the reaction CO2* → CO* + O* on Ir(211) precovered with 7.3 CO per nm², 1.09 nm² cell | RPBE//rev-vdW-DF2 (remark: the layer has a lower arrangement that the search missed; the barrier may be too high, as the path starts above the reactants' lowest state; counts from the reactant's rearranged layer) | apparent activation barrier, referenced to the gas-phase reactant: 1.62 eV | change in apparent activation energy relative to the clean surface, both measured from the gas phase: 1.14 eV